Simulation summary

When Al on Hf's site next to interstitial F in monoclinic HfO2 (P21/c) (charge -1, spin 1/2, about C1 symmetry, nucleus: Hf with 8 O at 2.04 to 2.33 Å, 2.22 Å from the atom with the most spin) is calculated with PBEsol on HSE06 geometries (remark: this charge is never the stable one; the isotropic part lacks core polarization), the isotropic component of the ¹⁷⁷Hf hyperfine tensor is -17.0 MHz and the dipolar ¹⁷⁷Hf hyperfine coupling constant T (A∥ = a_iso + 2T) is -0.46 MHz.